First-principles data

crystal  space group  system  functional  remark  result
Ag2VPO6  No. 12  pressure: 8 GPa  r²SCAN  -  lowest optical phonon at the zone centre (negative if imaginary) 23.02 cm⁻¹; mean electronic relative permittivity 4.982; long-wavelength refractive index (mean over directions) 2.232
TaAuNi2  No. 139  -  PBEsol  -  lowest optical phonon at the zone centre (negative if imaginary) 105.8 cm⁻¹
TiZn2Al  No. 123  -  HSE06  -  lowest optical phonon at the zone centre (negative if imaginary) 146.4 cm⁻¹
B4NPAs2  No. 6  -  PBEsol  -  lowest optical phonon at the zone centre (negative if imaginary) 14.20 cm⁻¹
V3Te4  No. 176  -  r²SCAN  -  lowest optical phonon at the zone centre (negative if imaginary) 48.28 cm⁻¹
SnPb3O4  I4mm  -  PBEsol  doubtful: it relaxed to a cell whose proportions differ from the given one's by over 8%  lowest optical phonon at the zone centre (negative if imaginary) 64.17 cm⁻¹
AgCuCdPbSe4  I-4  -  r²SCAN  metallic, and in good metals electrons carry most of the heat; the lattice part leaves out scattering by electrons, so may be too high  lowest optical phonon at the zone centre (negative if imaginary) 35.50 cm⁻¹; mean lattice thermal conductivity at 300 K 1.896 W/(m K); lattice thermal conductivity across the c axis at 300 K 1.994 W/(m K); lattice thermal conductivity along the c axis at 300 K 1.701 W/(m K); mean lattice thermal conductivity at 300 K with a single isotope of each element 1.903 W/(m K)
ordered In0.8Al0.2N  No. 160  -4.5% strain along [1-100], no Poisson relaxation  PBEsol  -  lowest optical phonon at the zone centre (negative if imaginary) 49.51 cm⁻¹
Ti2ZrS5Se  No. 156  -  rVV10  -  lowest optical phonon at the zone centre (negative if imaginary) 26.63 cm⁻¹
Al6P2As3Sb  P3m1  -  PBEsol  -  lowest optical phonon at the zone centre (negative if imaginary) 39.30 cm⁻¹; mean lattice thermal conductivity at 300 K 24.24 W/(m K); lattice thermal conductivity across the c axis at 300 K 30.24 W/(m K); mean lattice thermal conductivity at 300 K with a single isotope of each element 24.34 W/(m K)
Cu2ScAlSe4  No. 121  -  r²SCAN  -  lowest optical phonon at the zone centre (negative if imaginary) 56.09 cm⁻¹
Ir7Al  No. 225  -  PET-MAD-S 1.6 (machine-learned potential)  -  lowest optical phonon at the zone centre (negative if imaginary) 71.80 cm⁻¹
CuTl3P2Te2  No. 115  fixed CuIn3P2Te2 cell  PBEsol  -  lowest optical phonon at the zone centre (negative if imaginary) 27.37 cm⁻¹
Cs3AuF6  No. 2  pressure: 4 GPa  r²SCAN  -  lowest optical phonon at the zone centre (negative if imaginary) 39.17 cm⁻¹
TiCoPtGa  I-4m2  at 8 GPa  BLYP  -  lowest optical phonon at the zone centre (negative if imaginary) 128.2 cm⁻¹
ordered Sc0.5Al0.5N  No. 123  biaxial ε∥ = -2.4%, (001) plane  PBEsol  -  lowest optical phonon at the zone centre (negative if imaginary) -99.83 cm⁻¹
ordered BeSn0.5Si0.5As2  No. 82  (110)-plane biaxial strain: +1.6%, cell clamped out of plane  HSE06  -  lowest optical phonon at the zone centre (negative if imaginary) 103.0 cm⁻¹
PbSbO2I  No. 107  -  PBEsol  -  lowest optical phonon at the zone centre (negative if imaginary) 62.98 cm⁻¹; mean lattice thermal conductivity at 300 K 2.117 W/(m K); lattice thermal conductivity across the c axis at 300 K 2.861 W/(m K); lattice thermal conductivity along the c axis at 300 K 0.629 W/(m K); mean lattice thermal conductivity at 300 K with a single isotope of each element 2.118 W/(m K)
NiSnF6  R-3  at 10 GPa  r²SCAN  -  lowest optical phonon at the zone centre (negative if imaginary) 152.0 cm⁻¹
ordered Sr0.5Ca0.5Bi2O4  No. 8  biaxial ε∥ = +2.4%, (100) plane  rVV10  -  lowest optical phonon at the zone centre (negative if imaginary) 33.51 cm⁻¹
CaCdGe  No. 129  -  PET-OMat-S (machine-learned potential)  -  lowest optical phonon at the zone centre (negative if imaginary) 77.98 cm⁻¹
ordered Sc0.5Ga0.5N  No. 8  +2% strain along [010], no Poisson relaxation  r²SCAN  -  lowest optical phonon at the zone centre (negative if imaginary) 134.1 cm⁻¹
PbRuTeO6  No. 149  biaxial ε∥ = -1%, (0001) plane  SevenNet-0 (machine-learned potential)  -  lowest optical phonon at the zone centre (negative if imaginary) 69.72 cm⁻¹
CaAgAs  No. 139  -  r²SCAN  -  lowest optical phonon at the zone centre (negative if imaginary) 70.56 cm⁻¹